[HSE06 (partly with r2SCAN force constants) + T-matrix and Boltzmann transport] cubic BN, interstitial O atom, defect charge +1, spin moment 1 μ_B, 1×10²⁰ defects per cm³, phonon-electron scattering not included (remark: the same calculation in r2SCAN missed its lab check on dopants that give free carriers; the defect's scattering is probably a little low; leaves out scattering by the defect's spin or reorientation; from a small supercell, whose images affect the defect strongly): average phonon-defect scattering rate at 3 THz due to force-constant changes only = 0.081 ns⁻¹, average phonon-defect scattering rate at 4 THz due to force-constant changes only = 0.28 ns⁻¹, average phonon-defect scattering rate at 6 THz due to force-constant changes only = 1.7 ns⁻¹, average phonon-defect scattering rate at 8 THz due to force-constant changes only = 7.5 ns⁻¹, average phonon-defect scattering rate at 12 THz due to force-constant changes only = 82 ns⁻¹, average phonon-defect scattering rate at 16 THz due to force-constant changes only = 84 ns⁻¹